MnCo7 (space group Fm-3m), +2% biaxial strain in the (001) plane; DFT (LDA); net magnetic moment: 1.00 μB per atom
NpCuSbO (space group P4/nmm); DFT-HSE06; net magnetic moment: 0.89 μB per atom
ZrTiMn₂Co₂ (space group C222₁); DFT-PBEsol; net magnetic moment: 0.51 μB per atom
HfMoSn2Se8 (space group C2/m), -2.25% biaxial strain in the (010) plane; mBEEF; net magnetic moment: 0.17 μB per atom
Tl₂MnF₄ (space group I4/mmm); rSCAN; net magnetic moment: 0.71 μB per atom
TaWCo₉Cu (space group R3m); DFT (LDA); net magnetic moment: 0.67 μB per atom
VPt2SSe5 (space group P3m1), on the lattice of TaPt2SSe5; DFT-PBEsol; net magnetic moment: 0.13 μB per atom
Co7LiCu4 (space group Pmm2); DFT-PBEsol; net magnetic moment: 0.88 μB per atom
AgMnS2 (space group P63/mmc), on the lattice of AgNiS2; DFT-PBEsol; net magnetic moment: 0.51 μB per atom
HMnOI (space group Pmc21), -2% biaxial strain in the (010) plane; DFT-PBEsol; net magnetic moment: 0.00 μB per atom
MgZnV₂O₆ (space group Amm2), spins parallel; GAM; net magnetic moment: 0.20 μB per atom
Cs3FeO4 (space group I4/mmm); DFT (LDA); net magnetic moment: 0.60 μB per atom
PuFe₂Si₂ (space group I4/mmm); DFT-r2SCAN (remark: not the ground state; doubtful: it relaxed to a cell whose proportions differ from the given one's by over 8%); net magnetic moment: 1.00 μB per atom
NbVCl₆ (space group Fm3̄m); SCAN; net magnetic moment: 0.25 μB per atom
Ti₄VSn₃ (space group I4/mmm); DFT-PBEsol; net magnetic moment: 0.03 μB per atom
VSi2C3 (space group Cmc21), Cmc21 order with 56% unlike pairs; optB86b-vdW; net magnetic moment: 0.16 μB per atom